Computed values

Formula	Symmetry	Case	Functional	Remark	Result
pyrite-type GeN2	-	point defect Ir_Ge, site fraction 1/8	HSE06	-	theoretical widest band gap in the vicinity of the Fermi level 2.821 eV; theoretical energy of the lowest unoccupied state relative to the highest occupied state 0.000 eV
GaAu2Sb	#122	(110) facet, t_film = 6.4 Å	HSE06	-	N(E) within ~0.2 eV of EF 0.298 states/eV per atom
BiTeS	#12	(001) facet, t_film = 11.3 Å	HSE06	-	theoretical band gap 1.0 eV
InGaAl3P5	R3m	(11-20) surface, 7.8 Å film	LDA	-	theoretical band gap 1.3 eV
Al5Cu3Ir2	#12	-	HSE06	-	volume per atom 14 Å³/atom
MoWZrN2	#9	(010) facet, t_film = 10.4 Å	HSE06	-	theoretical band gap 0.0 eV
ordered WSe1.5Te0.5	-	point defect S_Se (site 1 of 3) in a sheet, doped with 5.56% sulfur	LDA	doubtful: the result may owe much to the strain of another method's geometry	WF 5.3 eV
Rh9WSc2	#123	point defect Mo_W, site fraction 1/4	LDA	doubtful: it includes the strain energy of another functional's geometry	substitution energy E_sub 0.2 eV
ordered Cs0.5Rb0.5NaS	#99	point defect V_S^{×} (site 1 of 2), vs. pure elements, 48 atoms/cell	N12	doubtful: it includes the strain energy of another functional's geometry	E_form 3.7 eV
TiIrCuAl	F-43m	Co substituting for Ir, 1 in 8	vdW-DF3-opt1	-	N(E) within ~0.4 eV of EF 0.660 states/eV per atom
HgAg2SiSeTe3	#8	(010) facet, t_film = 8.8 Å	HISS	-	theoretical Eg (direct) 2.302 eV
ordered Ge2.5Si4.5C	#25	point defect As_Ge (next to 1 C), site fraction 1/20	r²SCAN+SOC	-	N(E) within ~0.4 eV of EF 0.090 states/eV per atom
Pt2Mo3N	#213	(001) facet, t_film = 8.5 Å	TASK	-	WF 4.2 eV
Au6PdMg	#139	(100) facet, t_film = 6.0 Å	HSE06	-	WF 4.7 eV
Au8Ir	#139	(110) facet, t_film = 18.2 Å	r²SCAN	-	N(E) within ~0.2 eV of EF 0.521 states/eV per atom
Mg7ReP4N12	P1	middle pair	SevenNet-0 (machine-learned potential)	-	pair binding energy (negative = bound) -1.808 eV